Computed values

At the vdW-DF3-opt2 level, AgHfSc2 [P4/mmm] (remark: doubtful) shows a density of electronic states g(E) within roughly 0.2 eV on either side of the Fermi level of 1.042 states/eV per atom and a mean carrier speed at the Fermi energy of 2.789 10⁵ m/s.

According to BEEF-vdW, Sr2In3Sn [Cm] has a density of electronic states g(E) within roughly 0.2 eV on either side of the Fermi level of 0.437 states/eV per atom.

At the SevenNet-0 (machine-learned potential) level, O2Sc6TaV [Fm-3m] (remark: without LO-TO splitting) shows a highest Γ-point phonon frequency of 441 1/cm.

At the MGGAC level, Ag2Au3 [C2/m] shows a density of electronic states g(E) within roughly 0.2 eV on either side of the Fermi level of 0.246 states/eV per atom.

At the MACE-MPA-0 (machine-learned potential) level, ZnTa2N4 [Fd-3m] shows a longitudinal wave velocity of the polycrystalline aggregate of 5.698 km/s, a polycrystalline shear wave velocity of 3.141 km/s and an elastic Debye temperature θ_D of 455.0 K.

At the GGA-PBEsol level, AgW [P4/nmm] shows an electrical resistivity at 300 K of 16.7 uOhm cm.

At the r²SCAN level, AsSc2Sn [R-3m] shows a heat of formation of -1.10 eV/atom.

At the r²SCAN level, Ba2HfS2Se2 [I4/mmm] (+1.2% biaxial strain in the (001) plane) shows an energy relative to the unstrained structure of 3.516 meV atom⁻¹ and a direction-averaged in-plane stress σ_ip (positive for tension) of 1.578 GPa.

At the PET-MAD-S 1.6 (machine-learned potential) level, Bi2GeS [I-42d] shows a lowest zone-center optical phonon frequency (negative if imaginary) of -81.60 1/cm.

At the B3LYP level, ordered Mg0.2Cd0.8S [I-4] shows a calculated smallest valence-to-conduction band gap at the same k-point of 2.827 eV.

According to HSE06+D3(BJ), Hf2SeTe5Zr [Cm] has a calculated electronic band gap of 0.00 eV.

According to GGA-PBEsol, PSnSr [P4/nmm] has a lowest zone-center optical phonon frequency (negative if imaginary) of 49.67 1/cm.

At the GGA-PBEsol level, AgLuOSe [P4/nmm] shows a Voigt–Reuss–Hill shear modulus of 38.76 GPa, a Young's modulus (Voigt–Reuss–Hill average) of 101.7 GPa, a second-order elastic constant C11 of 166.3 GPa, a second-order elastic constant C12 of 79.39 GPa and a second-order elastic constant C13 of 55.57 GPa.

At the PET-OMAD-S (machine-learned potential) level, PbHgS2 [P3m1] shows a heat of formation of -0.25 eV/atom.

At the LDA (VWN) level, ScSe [P-6m2] shows a density of electronic states g(E) within roughly 0.2 eV on either side of the Fermi level of 1.433 states/eV per atom, a mean carrier speed at the Fermi energy of 2.180 10⁵ m/s, an unscreened plasma energy averaged over polarisation directions of 3.616 eV, a basal-plane Drude plasma energy ħω_p of 3.772 eV, a Drude ħω_p (c-axis component) of 3.281 eV and a product of resistivity and electron mean free path, averaged over directions of 10.42 10⁻¹⁶ Ω m².

According to r²SCAN, Br4InKTl2 [P2/m] (-0.8% biaxial strain in the (100) plane) has an atomic volume of 36.6 Å³ per atom.